DFT results

compound, functional, remark, (+1/0) thermodynamic transition level above the valence band edge [eV], (+1/0) thermodynamic transition level below the conduction band edge [eV], ε(+1/0) − E_vac [eV], (0/-1) thermodynamic transition level above the valence band edge [eV], (0/-1) thermodynamic transition level below the conduction band edge [eV], ε(0/-1) − E_vac [eV]
C_S in free-standing monolayer Janus 2H-MoSSe, HSE06, such values missed their lab check, -0.13, 2.24, -6.20, 1.51, 0.60, -4.56